Calculated properties

When InZnAgSe3 (Cm, #8) is calculated with r²SCAN+rVV10, the magnetic moment is 0.00 μB/atom.
We ran r²SCAN on Zn4Y3CsTe2 (P-3m1, #164) (remark: the magnetic order is undecided) and found that its magnetic moment is 0.03 μB/atom.
We ran r²SCAN on MgBr2O4 (P21/c, #14) and found that its magnetic moment is 0.00 μB/atom.
When LaF3 (R-3c) is calculated with r²SCAN+rVV10, the magnetic moment is 0.00 μB/atom.